Within DFT-HSE06, orthorhombic Zr₃Ti₃MnCo₂Pd₃ in Cmm2 is found to have a formation energy per atom of -0.29 eV per atom.

Within PET-OMat-S (machine-learned potential), tetragonal Sc₃Ru₂Zn in P4/mmm is found to have a formation energy per atom of -0.53 eV per atom.